formula	symmetry	system	functional	remark	result
TiV3	Cmcm	-	vdW-DF-cx	-	electronic DOS in a window of about ±0.2 eV centered on the Fermi energy 1.684 states/eV per atom
NiC2N2S2	C2/m	neutral N vacancy, 42-atom cell, from the pure elements	PET-OMat-S (machine-learned potential)	doubtful: it includes the strain energy of another functional's geometry	ΔEf 1.85 eV